DFT results

MACE-MPA-0 (machine-learned potential) gives PdCoFe₁₄ (space group I4/mmm, no. 139) (remark: without LO-TO splitting) a highest phonon wavenumber at q = 0 (without LO–TO splitting) of 257 cm-1.
GGA-PBEsol gives Pd7Cu (space group I4/mmm) (remark: without LO-TO splitting) a highest phonon wavenumber at q = 0 (without LO–TO splitting) of 235 cm-1.
PET-OMAD-S (machine-learned potential) predicts that Ga4BNAs4 (space group Imm2) (remark: without LO-TO splitting) has a highest phonon wavenumber at q = 0 (without LO–TO splitting) of 627 cm-1.
MACE-MPA-0 (machine-learned potential) predicts that AuMgCaSi₂ (space group I-4m2, no. 119) (remark: without LO-TO splitting) has a highest phonon wavenumber at q = 0 (without LO–TO splitting) of 419 cm-1.
r2SCAN+D3(BJ) predicts that C₄Br₄S₃ (space group P-1, no. 2) (remark: without LO-TO splitting) has a highest phonon wavenumber at q = 0 (without LO–TO splitting) of 1409 cm-1.
SevenNet-0 (machine-learned potential) gives K₃CsS₂ (space group P-4m2, no. 115) (remark: without LO-TO splitting) a highest phonon wavenumber at q = 0 (without LO–TO splitting) of 153 cm-1.
SevenNet-l3i5 (machine-learned potential) gives Ti₂ZrTaO₈ (space group P422, no. 89) (remark: without LO-TO splitting) a highest phonon wavenumber at q = 0 (without LO–TO splitting) of 675 cm-1.
PET-OMat-S (machine-learned potential) predicts that Nb₄Ta₂Al (space group C2/m, no. 12) (remark: without LO-TO splitting) has a highest phonon wavenumber at q = 0 (without LO–TO splitting) of 282 cm-1.
GGA-PBEsol predicts that Re₅Si (space group Cmmm, no. 65) (remark: without LO-TO splitting) has a highest phonon wavenumber at q = 0 (without LO–TO splitting) of 285 cm-1.
SevenNet-0 (machine-learned potential) gives Sn₂Hg₂S₃Te (space group Cm, no. 8) (remark: without LO-TO splitting) a highest phonon wavenumber at q = 0 (without LO–TO splitting) of 249 cm-1.
GGA-PBEsol gives Al₂ZnTa (space group I4/mmm, no. 139) (remark: without LO-TO splitting) a highest phonon wavenumber at q = 0 (without LO–TO splitting) of 352 cm-1.
MACE-MPA-0+D3(BJ) (machine-learned potential) gives NbHf₂LuO₈ (space group I-4m2, no. 119) (remark: without LO-TO splitting) a highest phonon wavenumber at q = 0 (without LO–TO splitting) of 936 cm-1.